InGaZnO4 with an amorphous structure, In atom (bonded to 5 O; 2.71 Å from the defect) at interstitial H (charge -1; as H on metal; nearest metals Ga at 1.6 Å, In at 2.1 Å, In at 2.7 Å, Zn at 3.3 Å and In at 3.4 Å); DFT-r2SCAN (remark: such values missed their lab check, which had only other elements; a learned potential made the glass; usually not the lowest form at this charge); ¹¹⁵In NMR quadrupolar coupling parameter C_Q: 403 MHz; asymmetry ηQ of the quadrupole coupling tensor: 0.47